First-principles data

A neutral Te vacancy (site 4 of 4) in Hf2NbSe2Te4 (space group P3m1) (36-atom cell, from the pure elements) was studied in rVV10, where its formation energy equals 2.90 eV.

A neutral Ge antisite on the Sn site in rhombohedral SnGe₆Si (space group R3) (32-atom simulation cell, with respect to the elemental phases) was studied in vdW-DF-cx (remark: doubtful: it includes the strain energy of another functional's geometry), where its formation energy equals -0.12 eV.

Within hybrid DFT (HSE06), a neutral missing Al atom (site 1 of 5) in tetragonal Ag₃Al₅ (space group P4mm) (32-atom cell, Al-rich growth conditions) (remark: doubtful: it includes the strain energy of another functional's geometry) is found to have a formation energy of 0.65 eV.

Within DFT-PBEsol, a neutral Pd antisite on the Mg site in tetragonal MgFe₂Pd₉ (space group P4/mmm) (48-atom simulation cell, with respect to the elemental phases) is found to have a formation energy of 1.74 eV.

Within DFT-PBEsol, a neutral Ba antisite on the Na site (6-fold site) in cubic Na₁₆Ba₆N (space group Im-3m) (46-atom simulation cell, with respect to the elemental phases) is found to have a formation energy of 0.34 eV.

A neutral Sr vacancy in SrPtAl6 (space group P4/mmm) (32-atom cell, from the pure elements) was studied in SevenNet-l3i5 (machine-learned potential), where its formation energy equals 2.12 eV.

A neutral missing Y atom in trigonal Y₃PdZn₃Ge₂ (space group P31m) (54-atom simulation cell, with respect to the elemental phases) was studied in DFT-PBEsol, where its formation energy equals 3.75 eV.

Within r2SCAN+D3(BJ)+SOC, a neutral missing Si atom (site 2 of 2) in monoclinic SnSi₃C₂Ge₂ (space group C2) (32-atom simulation cell, with respect to the elemental phases) (remark: doubtful: it includes the strain energy of another functional's geometry) is found to have a formation energy of 3.22 eV.

Within PET-OMat-S+D3(BJ) (machine-learned potential), a neutral native S interstitial in orthorhombic Mg₂OS (space group Pmmn) (32-atom simulation cell, with respect to the elemental phases) is found to have a formation energy of 2.34 eV.

A neutral B-on-N antisite in CaB2N4H16 (space group C2/m) (69-atom cell, from the pure elements) was studied in rVV10, where its formation energy equals 0.10 eV.

A neutral Cu antisite on the Au site (site 1 of 2) in trigonal Au₃Cu₅Sn₈ (space group P-3m1) (48-atom simulation cell, with respect to the elemental phases) was studied in hybrid DFT (HSE06) (remark: doubtful: it includes the strain energy of another functional's geometry), where its formation energy equals 0.37 eV.

A neutral P-on-As antisite in In2GaP2As (space group Cm) (36-atom cell, from the pure elements) was studied in AM05 (remark: doubtful: it includes the strain energy of another functional's geometry), where its formation energy equals -0.03 eV.

A neutral missing N atom in tetragonal ScCoBN (space group P4/nmm) (32-atom simulation cell, with respect to the elemental phases) was studied in DFT-PBEsol, where its formation energy equals 3.20 eV.

Within DFT-PBEsol, a neutral Cu antisite on the Zn site (site 1 of 3) in tetragonal MgLa₂Cu₃Zn₄ (space group P-4m2) (40-atom simulation cell, with respect to the elemental phases) is found to have a formation energy of 0.37 eV.

A neutral Sb antisite on the Ga site (site 2 of 3) in monoclinic In₂Ga₃AsSb₄ (space group Cm) (30-atom simulation cell, with respect to the elemental phases) was studied in DFT (LDA) (remark: doubtful: it includes the strain energy of another functional's geometry), where its formation energy equals 1.41 eV.

Within DFT (r2SCAN), a neutral Te interstitial in Mo3ReS6Te2 (space group Pmm2) (24-atom cell, from the pure elements) (remark: doubtful: it includes the strain energy of another functional's geometry) is found to have a formation energy of 3.57 eV.

A neutral Ga vacancy in GaN (space group P42/mnm) (32-atom cell, Ga-rich) was studied in SOGGA11 (remark: doubtful: it includes the strain energy of another functional's geometry), where its formation energy equals 7.62 eV.

Within PET-MAD-S 1.6 (machine-learned potential), a neutral Pt-on-Ga antisite (site 2 of 3) in Ba2Pt3PdGa4 (space group C222) (30-atom cell, from the pure elements) is found to have a formation energy of 0.57 eV.

Within mBEEF, a neutral missing Zr atom (site 1 of 2) in trigonal HfZr₂TaN₄ (space group P3m1) (32-atom simulation cell, with respect to the elemental phases) (remark: doubtful: it includes the strain energy of another functional's geometry) is found to have a formation energy of 2.34 eV.

Within DFT (r2SCAN), a neutral missing Te atom (next to 2 La and 4 Sr) in tetragonal SrLa₄Te₅ (space group I4/mmm) (30-atom simulation cell, with respect to the elemental phases) is found to have a formation energy of 4.48 eV.

Within DFT (r2SCAN), a neutral missing Sb atom in orthorhombic Ga₆PAs₃Sb₂ (space group C222) (24-atom simulation cell, with respect to the elemental phases) is found to have a formation energy of 3.04 eV.

A neutral missing Al atom in cubic Rh₇Al (space group Fm-3m) (32-atom cell, Al-rich growth conditions) was studied in hybrid DFT (HSE06) (remark: doubtful: it includes the strain energy of another functional's geometry), where its formation energy equals 4.54 eV.

A neutral S vacancy (site 4 of 5) in a sheet of Mo3S5Te (27-atom cell, from the pure elements) was studied in MS0 (remark: doubtful: it includes the strain energy of another functional's geometry), where its formation energy equals 2.61 eV.

Within BEEF-vdW, a neutral B interstitial in Pd3AuP8 (space group R-3) (24-atom cell, from the pure elements) (remark: doubtful: it includes the strain energy of another functional's geometry) is found to have a formation energy of 2.32 eV.